Computed values

SevenNet-l3i5 (machine-learned potential) gives Pb4BiSbBr2 [Cmmm] an average volume per atom of 34.2 Å³/atom.
PBEsol gives 2H-LiTaS2 [P63/mmc] (-0.5% uniaxial strain along [1-100]) an average volume per atom of 15.3 Å³/atom.
revTPSS gives cubic double perovskite Ba2BiTaO6 (under an applied pressure of 2.5 GPa) an average volume per atom of 15.7 Å³/atom.
PET-MAD-S 1.6 (machine-learned potential) gives GaAl2B2Sb5 [R3m] an average volume per atom of 24.6 Å³/atom.